- TMS-silylated amorphous SiO2 with 2.1 O-SiMe3 and 2.1 OH per nm², Cl atom (bonded to Hf; Cl-Hf 2.34 Å; one of 2 alike) of intact adsorbed HfCl4, coverage 0.69 per nm²: PBEsol ΔSCF on r²SCAN+rVV10 geometries (remark: not checked against measurements; one small patch, and a learned potential made the glass; the surface is metastable, as it has a lower form) Cl 2p3/2 binding energy shift relative to Cl bonded to Hf in gas-phase HfCl4 -2.51 eV
- In2O3(111) (bixbyite, clean surface), Cl atom (bonded to 2 In of the surface) of reacted HCl (split into Cl (on In) and H (on O)), coverage 0.56 per nm²: HSE06 ΔSCF on r²SCAN+rVV10 geometries (remark: not checked against measurements; other products may be lower) Cl 2p3/2 binding energy shift relative to Cl bonded to H in gas-phase HCl -3.87 eV
- clean Mo(110) surface, Cl atom (in Cl3Ta; bonded to Ta, and to Mo of the surface) of reacted TaCl5 (split into Cl3Ta (on Mo) and 2 × Cl (on Mo)), coverage 0.89 per nm²: PBEsol ΔSCF on r²SCAN+rVV10 geometries (remark: not checked against measurements; other products may be lower) ΔEB(Cl 2p3/2) + Φ(adsorbate-free surface), relative to the average over 5 Cl bonded to Ta in gaseous TaCl5 -1.85 eV
- OH-terminated amorphous HfO2 (6.7 OH nm⁻²), Cl atom (bonded to Ta) of intact adsorbed TaCl5, coverage 0.84 per nm²: r²SCAN ΔSCF on r²SCAN+rVV10 geometries (remark: not checked against measurements; one small patch, and a learned potential made the glass; a bond of the surface opens) ΔBE Cl 2p3/2 vs. gaseous TaCl5 reference averaged over 5 Cl atoms bonded to Ta -2.25 eV, initial-state effect on the chlorine 2p3/2 binding-energy shift with respect to Cl bound to Ta in gas-phase TaCl5, an average over 5 such atoms -1.47 eV, final-state part of the Cl 2p3/2 XPS binding-energy shift relative to Cl bonded to Ta in isolated TaCl5, mean over 5 such atoms -0.78 eV
- clean W(110) surface, Cl atom (bonded to 3 W of the surface) of reacted SiCl2 (split into ClSi (on W) and Cl (on W)), coverage 0.88 per nm²: RPBE ΔSCF on r²SCAN+rVV10 geometries (remark: not checked against measurements; other products may be lower) Cl 2p3/2 binding energy shift relative to Cl bonded to Si in gas-phase SiCl2 (work function of the adsorbate-free surface added) -1.75 eV
- hydroxylated monoclinic ZrO2(-111), with 4.5 bridging OH per nm², Cl atom (bonded to Al, and to Zr of the surface; accepting an H bond from O) of intact adsorbed AlMe2Cl, coverage 0.75 per nm²: r²SCAN ΔSCF on r²SCAN+rVV10 geometries (remark: not checked against measurements; partly dissociated, with a bond stretched by over 18%; a bond of the surface opens) Cl 2p3/2 core-level shift vs. gas-phase dimethylaluminum chloride (Cl bonded to Al) -2.65 eV, initial-state part of the Cl 2p3/2 shift (relative to Cl bonded to Al in gaseous AlMe2Cl) -0.95 eV, final-state (screening) part of the Cl 2p3/2 shift (relative to Cl bonded to Al in gaseous AlMe2Cl) -1.70 eV
- AlN(10-10) surface with every topmost Al capped by one NH2 and every topmost N by one H, Cl atom (in Cl3Si; bonded to Si; Cl-Si 2.09 Å; one of 2 alike) of the adsorbed product of the step N-H* + SiCl4 → N-SiCl3* + HCl, coverage 1.08 per nm²: HSE06 ΔSCF on r²SCAN+rVV10 geometries (remark: not checked against measurements; the product may have lower forms) Cl 2p3/2 binding energy shift relative to Cl bonded to Si in gas-phase SiCl4 -3.61 eV
- bare Cu2O(111) surface, Cl atom (bonded to Cu of the surface) of reacted SiH2Cl2 (split into ClH2Si (on Cu and O) and Cl (on Cu)), coverage 0.81 per nm²: r²SCAN ΔSCF on r²SCAN+rVV10 geometries (remark: not checked against measurements; another termination may be more stable; the surface is metastable, as it has a lower form; includes a rearrangement of the slab; other products may be lower) Cl 2p3/2 binding energy shift relative to Cl bonded to Si in gas-phase SiH2Cl2 -3.10 eV, ΔBE_initial(Cl 2p3/2) vs. Cl bonded to Si in SiH2Cl2(g) -0.67 eV, Cl 2p3/2 core-level shift minus its initial-state part, relative to Cl bonded to Si in gas-phase SiH2Cl2 -2.43 eV
- OH-terminated α-Al2O3(0001) with terminal and bridging OH densities of 5.1 and 5.1 nm⁻², respectively, Cl atom (bonded to Al of the surface; accepting an H bond from O) of reacted SiH2Cl2 (split into ClH3OSi (with OH from the slab, with no bond to the surface) and Cl (on Al)), coverage 0.73 per nm²: PBEsol ΔSCF on r²SCAN+rVV10 geometries (remark: not checked against measurements; other products may be lower) Cl 2p3/2 binding energy shift relative to Cl bonded to Si in gas-phase SiH2Cl2 -1.91 eV
- hydroxyl-terminated beta-Ga2O3 (010) surface carrying 5.8 OH/nm² at terminal sites and 5.8 OH/nm² at bridging sites, Cl atom (bonded to Ga of the surface; accepting 3 H bonds from O) of reacted SiMe3Cl (split into C3H9Si (on O) and Cl (on Ga)), coverage 0.73 per nm²: HSE06 ΔSCF on r²SCAN+rVV10 geometries (remark: not checked against measurements; other products may be lower) ΔBE(Cl 2p3/2) relative to gas-phase (CH3)3SiCl (Cl bonded to Si) -1.90 eV
- p(2×2) asymmetric-dimer reconstruction of clean Si(100), Cl atom (in Cl4Ta; bonded to Ta, and to Si of the surface) of reacted TaCl5 (split into Cl4Ta (on Si) and Cl (on Si)), coverage 0.85 per nm²: HSE06 ΔSCF on r²SCAN+rVV10 geometries (remark: not checked against measurements; other products may be lower) ΔBE Cl 2p3/2 vs. gaseous TaCl5 reference averaged over 5 Cl atoms bonded to Ta -1.35 eV
- β-Si3N4(0001) with 6.0 OH and 6.0 NH per nm², Cl atom (bonded to Al; accepting an H bond from N, accepting 2 H bonds from O) of intact adsorbed AlMe2Cl, coverage 0.67 per nm²: HSE06 ΔSCF on r²SCAN+rVV10 geometries (remark: not checked against measurements; the surface is metastable, as it has a lower form; a bond of the surface opens) Cl 2p3/2 core-level shift vs. gas-phase dimethylaluminum chloride (Cl bonded to Al) -1.56 eV